Calculated properties

Task: estimate the DD-PBE0 on HSE06 geometries result for Sr on Hf's site next to a vacancy of O in HfO2 [Pca21] (charge +1, spin 1/2, on the O site with 3 Hf at a mean 2.10 Å, about C1 symmetry, nucleus: O with 3 Hf at 2.10 to 2.19 Å and 1 O at 2.19 Å, 2.19 Å from the atom with the most spin) (remark: this charge is never the stable one; the electron may be partly the host's own).
Answer: isotropic ¹⁷O hyperfine coupling a -58.1 MHz, axial ¹⁷O hyperfine coupling b (A∥ = a + 2b) -72.2 MHz, quadrupole coupling eQVzz/h of ¹⁷O -6.78 MHz and net spin on the atom (in its Voronoi cell) 0.448 electrons

Q: What does DFT-HSE06 give for a Cl substitutional on O neighboring an Al substitutional on Zr in m-zirconium oxide (charge +1, spin 1/2, on the O site with 3 Zr at a mean 2.09 Å, about C1 symmetry, nucleus: O with 3 Zr at 2.06 to 2.17 Å, 2.65 Å from the atom with the most spin) (remark: this charge is never the stable one)?
A: The isotropic ¹⁷O hyperfine coupling a is -9.68 MHz, the axial ¹⁷O hyperfine coupling b (A∥ = a + 2b) is -11.1 MHz, the net spin on the atom (in its Voronoi cell) is 0.064 electrons, the net s spin on the atom (in its PAW sphere) is 0.002 electrons and the net p spin on the atom (in its PAW sphere) is 0.057 electrons.

Q: What does PBEsol on HSE06 geometries give for an interstitial H atom neighboring a Hf substitutional on Al in corundum (aluminium oxide) (charge -1, spin 1/2, about C1 symmetry, nucleus: O with 3 Al at 1.81 to 1.91 Å and 1 Hf at 2.09 Å, 2.09 Å from the atom with the most spin)?
A: The isotropic ¹⁷O hyperfine coupling a is -2.63 MHz, the axial ¹⁷O hyperfine coupling b (A∥ = a + 2b) is -4.47 MHz and the net spin on the atom (in its Voronoi cell) is 0.053 electrons.

Task: estimate the PBEsol on HSE06 geometries result for a Sr substitutional on Ga in β-gallia [C2/m, No. 12] (charge +1, spin 1, on the Ga site with 6 O at a mean 2.00 Å, about Cs symmetry, nucleus: O with 2 Ga at 1.89 to 2.07 Å and 1 Sr at 2.39 Å, with the most spin, mean of 2 alike) (remark: a lower, rearranged state exists).
Answer: isotropic ¹⁷O hyperfine coupling a -28.0 MHz, axial ¹⁷O hyperfine coupling b (A∥ = a + 2b) -35.9 MHz, quadrupole coupling eQVzz/h of ¹⁷O -6.45 MHz and net spin on the atom (in its Voronoi cell) 0.483 electrons

Task: estimate the DD-PBE0 on HSE06 geometries result for a W substitutional on Hf neighboring an Al substitutional on Hf in ordered Hf0.5Zr0.5O2 [Pc, No. 7] (polar orthorhombic phase, Hf and Zr in alternate (001) planes, charge -2, spin 3/2, about C1 symmetry, nucleus: O with 2 Zr at 2.01 to 2.14 Å and 1 W at 2.07 Å, 2.07 Å from the atom with the most spin).
Answer: isotropic ¹⁷O hyperfine coupling a -2.72 MHz, axial ¹⁷O hyperfine coupling b (A∥ = a + 2b) 1.91 MHz and net spin on the atom (in its Voronoi cell) 0.106 electrons

Q: What does r2SCAN on HSE06 geometries give for a P substitutional on Si neighboring a La substitutional on Hf in hafnon (hafnium orthosilicate) (charge -1, spin 1/2, about C1 symmetry, nucleus: O with 1 P at 1.61 Å and 2 Hf at 2.18 to 2.30 Å, 1.61 Å from the atom with the most spin) (remark: this charge is never the stable one; in a test radical the isotropic part was over 25% off the all-electron value)?
A: The isotropic ¹⁷O hyperfine coupling a is -38.7 MHz and the axial ¹⁷O hyperfine coupling b (A∥ = a + 2b) is -6.50 MHz.

Q: What does r2SCAN on HSE06 geometries give for Hf on La's site next to Y on La's site in hexagonal La2O3 [P-3m1] (charge 0, spin 1/2, about C1 symmetry, nucleus: O with 1 Y at 2.23 Å and 3 La at 2.34 to 2.59 Å, part of the defect, 4.9 Å from the atom with the most spin) (remark: in a test radical the isotropic part was over 25% off the all-electron value)?
A: The isotropic ¹⁷O hyperfine coupling a is -2.03 MHz and the axial ¹⁷O hyperfine coupling b (A∥ = a + 2b) is -0.19 MHz.

Task: estimate the DD-PBE0 on HSE06 geometries result for a Ge vacancy neighboring an As substitutional on Ge in tetragonal germanium oxide (charge -2, spin 1/2, about C1 symmetry, nucleus: O with 2 Ge at 1.91 to 1.92 Å, with the most spin).
Answer: isotropic ¹⁷O hyperfine coupling a -51.1 MHz, axial ¹⁷O hyperfine coupling b (A∥ = a + 2b) -134 MHz, quadrupole coupling eQVzz/h of ¹⁷O -13.6 MHz and net spin on the atom (in its Voronoi cell) 0.896 electrons